Q: What does r2SCAN+rVV10 shifted to the HSE06 gap give for C16H11F3O (space group No. 2)?
A: The index of refraction at 589 nm for light polarized almost perpendicular to the ac-plane is 1.57, the refractive index at 589 nm for light polarized at 16° to a is 1.89 and the index of refraction at 589 nm for light polarized 22° from the c-axis is 2.24.